DFT results

transition-state theory on r²SCAN+rVV10 run on amorphous SiO2 (1.4 free OH per nm²), ligand transfer O* + NbF5 → O-NbF4* + F*, which hands F to a top Si atom (originally bonded to 4 O), A = 1.45 nm² per surface cell (remark: not checked against measurements; a lower path may exist; one patch of a glass that a learned potential made; the site is in a strained three-membered ring; the surface is metastable, as it has a lower form) finished: log10 of the rate of crossing the barrier in s⁻¹ (from the gas at 1 Torr, per free site, 250 °C) = -1.4, log10 of the rate of crossing the barrier in s⁻¹ (from the gas at 1 Torr, per free site, 350 °C) = -1.4, log10 of the rate constant of crossing the barrier in s⁻¹ (from the adsorbed state, 150 °C) = -2.1, log10 of the rate constant of crossing the barrier in s⁻¹ (from the adsorbed state, 250 °C) = 0.5, log10 of the rate constant of crossing the barrier in s⁻¹ (from the adsorbed state, 350 °C) = 2.2
transition-state theory on r²SCAN+rVV10 run on bare Si(100), with buckled dimers (p(2×2)), reaction SiCl4 → SiCl3* + Cl* (dissociative adsorption), 1.18 nm² cell (remark: this method missed its lab check on barriers) finished: log10 of the rate of crossing the barrier in s⁻¹ (from the gas at 1 Torr, per free site, 100 °C) = 3.3, log10 of the rate of crossing the barrier in s⁻¹ (from the gas at 1 Torr, per free site, 200 °C) = 3.0, log10 of the rate of crossing the barrier in s⁻¹ (from the gas at 1 Torr, per free site, 300 °C) = 2.8, log10 of the rate of crossing the barrier in s⁻¹ (from the gas at 1 Torr, per free site, 400 °C) = 2.6, log10 of the rate constant of crossing the barrier in s⁻¹ (from the adsorbed state, 100 °C) = 9.0, log10 of the rate constant of crossing the barrier in s⁻¹ (from the adsorbed state, 200 °C) = 9.7
transition-state theory on rev-vdW-DF2//r²SCAN+rVV10 run on Cl-covered Si(001)-2×1, reaction SiCl2(g) + Cl* → SiCl3* (insertion in a surface bond) at a surface Ge atom next to Ge, lateral cell area of 2.36 nm² (remark: not checked against measurements) finished: log10 of the rate of crossing the barrier in s⁻¹ (from the gas at 1 Torr, per free site, 400 °C) = 1.1, log10 of the rate of crossing the barrier in s⁻¹ (from the gas at 1 Torr, per free site, 600 °C) = 1.2, log10 of the rate of crossing the barrier in s⁻¹ (from the gas at 1 Torr, per free site, 800 °C) = 1.3, log10 of the rate of crossing the barrier in s⁻¹ (from the gas at 1 Torr, per free site, 1000 °C) = 1.4, log10 of the rate constant of crossing the barrier in s⁻¹ (from the adsorbed state, 400 °C) = 10.1, log10 of the rate constant of crossing the barrier in s⁻¹ (from the adsorbed state, 600 °C) = 10.5